Formula  Symmetry  Case  Method  Remark  Result
amorphous Si2N2O surface bearing 1.7 NH2, 3.4 OH and 3.4 NH nm⁻²  -  C atom (bonded to O and 2 C) of intact adsorbed hexafluoroacetylacetone (enol), coverage 0.85 per nm²  r2SCAN ΔSCF on r2SCAN+rVV10 geometries  not checked against measurements; one small patch, and a learned potential made the glass; the surface is metastable, as it has a lower form; at best metastable, as a reacted form is lower  C 1s core-electron binding energy (CEBE) shift relative to C attached to O and 2 C in hexafluoroacetylacetone vapor, with heavy neighbors 1.23, 1.43 and 1.54 Å away -2.40 eV; initial-state part of the C 1s shift (relative to C bonded to O and 2 C in gaseous Hhfac, 1.23, 1.43 and 1.54 Å from its heavy neighbours) -1.29 eV; final-state (screening) part of the C 1s shift (relative to C bonded to O and 2 C in gaseous Hhfac, 1.23, 1.43 and 1.54 Å from its heavy neighbours) -1.11 eV
monoclinic HfO2  P21/c  F on O's site next to La on Hf's site, charge -1, spin 1/2, on the O site with 3 Hf at a mean 2.08 Å, about C1 symmetry, nucleus: Hf with 7 O at 2.07 to 2.25 Å, 3.17 Å from the atom with the most spin  r2SCAN on HSE06 geometries  hardly checked against measurements for such a metal; this charge is never the stable one; the orbital term is left out, and may be large; the isotropic part lacks core polarization  isotropic hyperfine coupling constant of ¹⁷⁷Hf -25.9 MHz; dipolar ¹⁷⁷Hf hyperfine coupling constant T (A∥ = a_iso + 2T) 5.55 MHz
NaCl  Fm-3m, cubic  in tension along [110], other stresses relaxed  r2SCAN  -  small-strain Young's modulus 41 GPa
wurtzite GaN  P63mc  Fe on Ga's site next to S on N's site, charge +1, spin 5/2, about C3v symmetry, nucleus: Ga with 4 N at 1.94 to 1.96 Å, 3.23 Å from the atom with the most spin, mean of 6 alike  PBEsol on HSE06 geometries  -  ⁶⁹Ga quadrupole coupling constant -5.41 MHz; N↑ − N↓ in the atom's Voronoi cell 0.015 electrons
monoclinic ZrO2  -  As_O defect, on the O site with 4 Zr neighbours at a mean 2.21 Å, net spin 1 μB at charge +4 and 0 μB at charge +3  r2SCAN  it has rearranged away from the named sites; one charge is never the lowest (negative U); the host also self-traps holes; such energies were too low in their lab check  vertical photoluminescence energy for hole capture at charge +3 0.19 eV; vertical photoionization energy for hole emission from charge state +4 1.77 eV
amorphous InGaZnO4 (cooled at 270 K/ps)  -  O atom (bonded to 1 In, 1 Ga and 1 Zn; to 2 In, 1 Ga and 1 Zn without the defect; 3.02 Å from the defect) at an O vacancy with one H 4.6 Å away (charge +1; as H on metal; the missing O was bonded to 1 In and 3 Zn; the metals nearest to the vacant site are Zn at 1.9 Å, Zn at 2.3 Å, In at 2.6 Å, Zn at 2.9 Å and Ga at 3.2 Å)  HSE06 on r2SCAN geometries  such values missed their lab check; a learned potential made the glass; includes a lasting rearrangement of the glass  oxygen-17 quadrupolar coupling C_Q 3.06 MHz
zinc-blende Si0.5Ge0.5  -  S_Si defect, an ordered alloy, charge +1, spin 1/2, about Td symmetry  DD-PBE0 on HSE06 geometries  -  integrated spin density summed over all Ge sites 0.67 electrons; integrated spin density summed over all S sites 0.06 electrons; integrated spin density summed over all Si sites 0.28 electrons
Cu  Fm-3m, cubic  solute element Pd at the (111)-oriented free surface, unreconstructed, with the A step (close-packed, with a square microfacet), on the vicinal (557) surface with terraces 12.4 Å wide, one Pd per 7.6 Å of step, with Pd in place of a top-layer Cu atom at the step's foot  PBEsol  -  vertical position with respect to the bulk-terminated step edge (positive upward) -1.94 angstrom; signed horizontal distance from the ideal, unrelaxed step edge (downhill positive) 1.52 angstrom; shortest palladium-copper distance 2.53 angstrom